Calculated properties

Calculations on the reaction O-H* + SiH3(NiPr2) → O-SiH3* + HNiPr2 (first ligand exchange) on Si(111), with one OH on each top Si atom (1.15 nm² cell) with r²SCAN+rVV10 (remark: its k-points omit Γ, so the gap may be too wide) yield a highest occupied level of the slab relative to the vacuum level before the reaction of -4.56 eV, a lowest unoccupied energy level of the starting slab with respect to vacuum of -3.25 eV, a post-reaction HOMO level of the slab relative to E<sub>vac</sub> (any gaseous by-product removed) of -4.61 eV and a lowest unoccupied energy level of the product slab with respect to vacuum, without any gaseous by-product of -3.31 eV.